We ran HSE06+D3 on YLuTa$_2$S$_8$ [P2/m, monoclinic] (1 + 1 superlattice) and found that its average distance from Y to its 6 nearest neighbors is 2.677 angstrom and its average distance from Lu to its 6 nearest neighbors is 2.653 angstrom.